Simulation summary

Q: What does LDA give for Ni4Ti (110) (No. 87) (11.9 Å thick)?
A: The work function Φ is 4.80 eV.

Q: What does r2SCAN give for Al2InPdRh2Zr3 (No. 38)?
A: The formation energy is -0.85 eV per atom.

Q: What does PBEsol give for a neutral Cu vacancy (4-fold site) in NaCu4S4 (P-3m1) (36-atom cell)?
A: The density of states within about 0.4 eV of the Fermi energy is 0.307 states/eV per atom.

Task: estimate the HSE06 result for Au5Pd5Sc2 (No. 12).
Answer: density of states within about 0.4 eV of the Fermi energy 0.248 states/eV per atom